Q: What does r²SCAN+rVV10 give for SnPbSeTe [Pmn21]?
A: The atomic volume is 30.8 Å³ per atom.

Task: estimate the HSE06+BSE result for Ag2SrI4 [C2/m].
Answer: BSE refractive index at 589 nm 2.275

Q: What does mBEEF give for Sc2InTe [R3m]?
A: The atomic volume is 25.4 Å³ per atom.

Task: estimate the PET-OMAD-S (machine-learned potential) result for Ba2AsP7 [P1].
Answer: atomic volume 25.0 Å³ per atom

Task: estimate the r2SCAN result for Na3Ba3AsSb2 [P-62m].
Answer: lowest optical-branch frequency at the BZ center (negative for an imaginary mode) 67.92 cm^-1

Q: What does AM05 give for HfGe2SiO8 [I-4m2]?
A: The computed lowest direct bandgap is 1.641 eV.

Task: estimate the HSE06 result for Ta2WCN2 [Cm].
Answer: density of states N(E) averaged over approximately E_F ± 0.2 eV 0.037 states/eV per atom

Q: What does PBEsol give for In2Ga2AsSb3 [Pmm2] (-1% isotropic strain within the (100) plane)?
A: The energy difference ΔE with respect to the unstrained lattice is 1.845 meV/atom and the half-trace of the in-plane stress tensor (compression negative) is -0.986 GPa.

Q: What does LDA give for Ca3BN3 [P4/mmm]?
A: The ΔE_f is -1.37 eV/atom.

Q: What does HISS give for AcCuF6 [C2/m]?
A: The net magnetic moment μ is 0.00 Bohr magnetons per atom.

Q: What does PET-OMat-S (machine-learned potential) give for HfPtNiZn [F-43m]?
A: The second-order elastic constant C11 is 165.4 GPa, the second-order elastic constant C12 is 165.9 GPa and the second-order elastic constant C44 is 40.36 GPa.

Task: estimate the HSE06 result for Ti5VNiPd [Pmm2] (remark: without LO-TO splitting).
Answer: highest Γ-point phonon frequency 317 cm^-1

Task: estimate the B3LYP result for RbNa2CuSe2 [I4mm].
Answer: computed lowest direct bandgap 3.577 eV and optical transition energy (median) 6.829 eV

Q: What does LDA give for PdCuIn2 [P4/mmm]?
A: The computed bandgap energy is 0.00 eV.

Task: estimate the PET-OMAD-S (machine-learned potential) result for MgScGaS4 [Imma].
Answer: lowest optical-branch frequency at the BZ center (negative for an imaginary mode) 97.97 cm^-1, κ_l,avg (300 K) 8.770 W/m·K and direction-averaged lattice contribution to the thermal conductivity at 300 K with every element isotopically pure 8.836 W/m·K

Q: What does BEEF-vdW give for Hg4Se3Te [Amm2]?
A: The ΔE_f is -0.06 eV/atom.